Simulation summary

At the SCAN+rVV10 level, LiInGe2O6 (R3) shows a calculated smallest direct gap of 2.579 eV. At the DFT-HSE06 level, ZrRuSi₂ (R3̄m, no. 166) (on the lattice of ZrCoSi2) (remark: without LO-TO splitting) shows a top optical phonon of 456 cm⁻¹.